DFT results

Task: estimate the optB88-vdW//rev-vdW-DF2 result for the reaction RhCl(CO)2* → RhCl(CO)* + CO* on Rh(111) precovered with 6.0 Cl per nm² (1.01 nm² cell) (remark: the same calculation in rev-vdW-DF2 missed its lab check on clean surfaces' barriers; an adsorbed state may be short-lived).
Answer: activation energy from the adsorbed reactant 0.50 eV

Q: What does optB88-vdW//rev-vdW-DF2 give for the reaction cyclo[C(C)CCHC(CC)CHCH]* → CCHC(CC)CHCHCC* on Ru(0001) precovered with 9.8 O per nm² (surface cell area 1.02 nm²) (remark: the same calculation in rev-vdW-DF2 missed its lab check on clean surfaces' barriers; the layer rearranges into a higher form than its reference, and a lower one may exist)?
A: The activation energy from the adsorbed reactant is 1.17 eV.